- 2,2,6,6-tetramethyl-3,5-heptanedione (enol) adsorbed on hydroxylated monoclinic ZrO2(-111), with 4.5 bridging OH per nm², coverage 0.56 per nm², reacted: split into C11H19O2 (on Zr) and H (on O), 1 O-H bond opened: HSE06-D3//r2SCAN+rVV10 (remark: not checked against measurements; other products may be lower) energy change on reactive adsorption of the gas-phase molecule (negative if exothermic) -2.09 eV